Calculated properties

Br4CsCuRb [P21/m, #11] by r²SCAN+rVV10 => electron effective mass 3.10 m_e
Al2CrCuIr2Ti2 [P-4m2, #115] by DFT-r2SCAN (remark: metallic, and in good metals electrons carry most of the heat) => bulk over shear modulus 2.10, longitudinal sound speed 5.61 km/s, transverse sound speed 3.03 km/s, mean sound speed 3.38 km/s, Debye temperature 418 K, minimum lattice thermal conductivity 1.1 W/(m K)